crystal & system & theory & remark & result \\
\hline
vapor-phase conversion of RhCl(CO)2 into RhHClI(CO)2 via HI oxidative addition & - & ωB97X-D3(BJ) & - & ΔS_rxn at 298 K and 1 bar -144.8 J/(mol K); zero-point energy difference (products minus reactants) 9.1 kJ mol⁻¹ \\
a-InGaZnO4 (cooled at 270 K/ps) with interstitial H & averaged over sites & DD-PBE0 + transition-state theory with r2SCAN prefactors & a learned potential made the glass; not checked against measurements; in r2SCAN it would probably ionise first at some sites & base-10 logarithm of the transition-state-theory rate (per second) of the lowest-barrier H hop between metal neighbors, q = -1, 100 °C 1.9; base-10 logarithm of the transition-state-theory rate (per second) of the lowest-barrier H hop between metal neighbors, q = -1, 250 °C 5.1; base-10 logarithm of the transition-state-theory rate (per second) of the lowest-barrier H hop between metal neighbors, q = -1, 400 °C 6.9 \\
dissociative electron ionisation of an isolated PtH2 molecule into PtH⁺, atomic hydrogen and 2 outgoing electrons & - & CCSD(T)//ωB97X-D3(BJ) & not checked against measurements & thermochemical threshold at 0 K 12.52 eV \\
O2Si & recoiling Si atom, α-quartz lattice, CN = 4 (O), N_atoms = 180, T = 0 K, angle of recoil to one of the atom's bond axes (toward that neighbor) ≈ 3°, to an outward bond vector = 3°, to the c axis = 109°, impact parameter b = 0.1 Å for O at 1.6 Å along the recoil direction, E_PKA = 29.7 eV, single run & r2SCAN molecular dynamics & - & time of maximum potential energy 56.7 fs; distance of the primary knock-on atom (PKA) from its initial position when the potential energy is highest 0.60 Å; minimum O–O distance reached in the cell 1.74 Å; O–Si distance of closest approach in the simulation cell 1.14 Å; minimum Si–Si distance reached in the cell 2.41 Å \\
homogeneous gas reaction in which B(CH3)3 and Zn(C2H5)2 swap ligands to yield B(CH2CH3)(CH3)2 and Zn(C2H5)(CH3) & - & transition-state theory with Eckart tunneling on ωB97M-V//ωB97X-D3(BJ) & not checked against measurements & log10 k_HPL at 100 °C (k in cm³/molecule/s) -19.0; log10 k_HPL at 200 °C (k in cm³/molecule/s) -18.3; log10 k_HPL at 300 °C (k in cm³/molecule/s) -17.8; log10 k_HPL at 400 °C (k in cm³/molecule/s) -17.5 \\
a-Ga-Zn-O (cation ratio Ga:Zn = 2:1) & O atom (bonded to 2 Ga and 1 Zn; 2.75 Å from the defect) at an O vacancy holding one H (charge +1; as H on metal; the missing O was bonded to 3 Ga; nearest metals Ga at 1.9 Å, Ga at 2.4 Å, Ga at 2.6 Å, Ga at 3.0 Å and Zn at 3.3 Å) & LAK on r2SCAN geometries & such values missed their lab check; a learned potential made the glass; includes a lasting rearrangement of the glass & ¹⁷O quadrupolar coupling constant C_Q 4.17 MHz \\
Ga-site Si with added H close to the a-HfO2/a-InGa3Zn2O8 interface & 3.0 Å from interface 1 on the amorphous InGa3Zn2O8 side & HISS & one site in one model; not checked against measurements & energy required to remove the H atom to a free atom, with the Fermi level at the VBM of amorphous InGa3Zn2O8 6.39 eV; binding energy of H relative to a free H atom (positive if bound), Fermi level at midgap of amorphous InGa3Zn2O8 4.48 eV; detachment energy of hydrogen as a free atom when the Fermi level lies at the conduction band edge of amorphous InGa3Zn2O8 2.57 eV \\
gas-phase DEA channel AlCl2(SH) + e⁻ → AlCl2 + SH⁻ & - & PBE0-D3(BJ)//ωB97X-D3(BJ) & not checked against measurements & thermochemical threshold at 0 K 1.68 eV \\
bare C54-TiSi2(001) & C atom (bonded to H, 2 C and Ru, and to Ti of the surface; C-C 1.49 Å, C-Ru 2.23 Å, C-surface Ti 2.39 Å) of intact adsorbed RuCp2, coverage 0.64 per nm² & r2SCAN ΔSCF on r2SCAN+rVV10 geometries & its lab check passed, but had no case like this; the thin slab distorts; the surface is metastable, as it has a lower form; partly dissociated, with a bond stretched by over 18% & C 1s core-level binding energy (CLBE, Fermi-level reference, aligned to one measured peak) 284.41 eV \\
isolated Ru⁰–Lu⁰ atom pair & lowest state found, head-on (180° c.m. scattering), c.m. energies & scalar-relativistic ωB97M-V & not checked against measurements & minimum internuclear distance at a collision energy of 1000 eV 0.705 Å; minimum internuclear distance at a collision energy of 3000 eV 0.522 Å \\
a-Al2O3 (7.2 OH/nm²) & reaction [CH3O3S]* + MoCl5 → Cl* + [CH3O3S]MoCl4 at a full inhibitor layer of methanesulfonic acid (bound by MeSO3H + OH* → CH3SO3* + H2O; 3.6 per nm²), less one molecule per cell,, surface cell area 1.11 nm² & rev-vdW-DF2//r2SCAN+rVV10 & not checked against measurements; one patch of a glass that a learned potential made; the slab has a lower form & ΔE_rxn (separated reactants → separated products) 0.59 eV \\
a-TiO2 (4.1 OH/nm²) & tetrakis(dimethylamido)hafnium adsorbed, surface cell area 1.46 nm² & transition-state theory on optB88-vdW//r2SCAN+rVV10 & not checked against measurements; one patch of a glass that a learned potential made & Arrhenius activation energy of molecular desorption at 250 °C 2.17 eV; log10(k_des/s⁻¹) for molecular desorption at 150 °C -1.3; log10(k_des/s⁻¹) for molecular desorption at 250 °C 3.6; log10(k_des/s⁻¹) for molecular desorption at 350 °C 7.0; log10(k_des/s⁻¹) for molecular desorption at 450 °C 9.4 \\